First-principles data

scalar-relativistic MP2 gives the Cr–Lu pair (neutral atoms, isolated) (lowest-energy electronic solution found, vs. two non-interacting atoms) (remark: not checked against measurements; less sure, as one determinant describes the pair poorly; far from CCSD(T), as second order isn't enough) an interatomic potential at 1.4 Å of 13.44 eV and an interatomic potential at 1.6 Å of 3.268 eV. scalar-relativistic LDA gives the S–Sn pair (neutral atoms, isolated) (lowest-energy electronic solution found, vs. two non-interacting atoms) (remark: not checked against measurements) an interatomic potential at 1.2 Å of 51.71 eV, an interatomic potential at 1.3 Å of 32.86 eV, an interatomic potential at 1.4 Å of 19.69 eV, an interatomic potential at 1.5 Å of 10.49 eV, an interatomic potential at 1.6 Å of 4.160 eV and an interatomic potential at 1.8 Å of -2.857 eV. scalar-relativistic Hartree-Fock predicts that the Lu–Ir pair (neutral atoms, isolated) (lowest-energy electronic solution found, vs. two non-interacting atoms) (remark: not checked against measurements; lacks spin-orbit coupling, which matters here) has an interatomic potential at 1.8 Å of 3.747 eV and an interatomic potential at 2 Å of 0.830 eV. scalar-relativistic r2SCAN gives the Ni–Lu pair (neutral atoms, isolated) (lowest-energy electronic solution found, vs. two non-interacting atoms) (remark: not checked against measurements) an interatomic potential at 0.7 Å of 685.7 eV, an interatomic potential at 0.8 Å of 378.1 eV, an interatomic potential at 0.9 Å of 215.9 eV, an interatomic potential at 1 Å of 126.6 eV, an interatomic potential at 1.1 Å of 74.88 eV and an interatomic potential at 1.2 Å of 43.81 eV. scalar-relativistic CCSD(T) gives the Sr–Lu pair (neutral atoms, isolated) (lowest-energy electronic solution found, vs. two non-interacting atoms) (remark: not checked against measurements; less sure, as one determinant describes the pair poorly) an interatomic potential at 0.5 Å of 3171.5 eV, an interatomic potential at 2.2 Å of 3.629 eV, an interatomic potential at 2.4 Å of 2.093 eV, an interatomic potential at 2.6 Å of 1.151 eV, an interatomic potential at 2.8 Å of 0.583 eV and an interatomic potential at 3 Å of 0.289 eV. scalar-relativistic MP2 predicts that the Ar–Rh pair (neutral atoms, isolated) (lowest-energy electronic solution found, vs. two non-interacting atoms) (remark: not checked against measurements) has an interatomic potential at 0.3 Å of 5727.9 eV, an interatomic potential at 0.35 Å of 3956.9 eV, an interatomic potential at 0.4 Å of 2747.7 eV, an interatomic potential at 0.45 Å of 1971.1 eV, an interatomic potential at 0.5 Å of 1453.9 eV and an interatomic potential at 0.6 Å of 840.7 eV. scalar-relativistic PBE0 predicts that the K–Rb pair (neutral atoms, isolated) (lowest-energy electronic solution found, vs. two non-interacting atoms) (remark: not checked against measurements) has an interatomic potential at 3.25 Å of -0.158 eV and an interatomic potential at 3.5 Å of -0.331 eV. scalar-relativistic r2SCAN predicts that the V–Cd pair (neutral atoms, isolated) (lowest-energy electronic solution found, vs. two non-interacting atoms) (remark: not checked against measurements) has an interatomic potential at 0.6 Å of 1023.6 eV, an interatomic potential at 0.7 Å of 576.1 eV, an interatomic potential at 0.8 Å of 342.6 eV and an interatomic potential at 0.9 Å of 214.2 eV. scalar-relativistic PBE0 predicts that the Li–O pair (neutral atoms, isolated) (lowest-energy electronic solution found, vs. two non-interacting atoms) (remark: not checked against measurements) has an interatomic potential at 0.25 Å of 396.9 eV, an interatomic potential at 0.3 Å of 259.7 eV, an interatomic potential at 0.35 Å of 175.8 eV, an interatomic potential at 0.4 Å of 122.8 eV, an interatomic potential at 0.45 Å of 88.58 eV and an interatomic potential at 0.5 Å of 65.96 eV. scalar-relativistic LDA predicts that an isolated pair of neutral N and Cu atoms (lowest electronic state found, relative to the separate atoms) (remark: not checked against measurements) has an interatomic potential at 1.5 Å of -2.620 eV. scalar-relativistic r2SCAN predicts that the Cs–Pb pair (neutral atoms, isolated) (lowest-energy electronic solution found, vs. two non-interacting atoms) (remark: not checked against measurements) has an interatomic potential at 0.4 Å of 9432.0 eV, an interatomic potential at 0.45 Å of 6640.6 eV, an interatomic potential at 0.5 Å of 4836.0 eV, an interatomic potential at 0.6 Å of 2704.6 eV, an interatomic potential at 0.7 Å of 1580.7 eV and an interatomic potential at 0.8 Å of 974.7 eV. scalar-relativistic Hartree-Fock predicts that the Te–Cs pair (neutral atoms, isolated) (lowest-energy electronic solution found, vs. two non-interacting atoms) (remark: not checked against measurements) has an interatomic potential at 0.8 Å of 821.9 eV, an interatomic potential at 0.9 Å of 530.2 eV, an interatomic potential at 1 Å of 347.9 eV, an interatomic potential at 1.1 Å of 235.0 eV, an interatomic potential at 1.2 Å of 163.2 eV and an interatomic potential at 1.3 Å of 115.7 eV.